Simulation summary

When a neutral Ti vacancy in TiNbCo4 (F-43m) (24-atom cell, from the pure elements) is calculated with PBEsol, the E_f is 2.93 eV.

We ran r2SCAN+D3(BJ)-ATM on a neutral N monovacancy (V_N) (site 4 of 4) in Al2N4NbO2Ta (P1) (30-atom simulation cell, with respect to the elemental phases) (remark: doubtful: it includes the strain energy of another functional's geometry) and found that its E_f is 4.60 eV.

When a neutral O vacancy (site 4 of 6) in MgCd3Zn2O6 (P3m1) (36-atom cell, from the pure elements) is calculated with PBEsol (remark: doubtful: it includes the strain energy of another functional's geometry), the E_f is 3.56 eV.

We ran AM05 on a neutral Ta vacancy in TaNbN2 (Imm2) (36-atom cell, from the pure elements) (remark: doubtful: it includes the strain energy of another functional's geometry) and found that its E_f is 4.13 eV.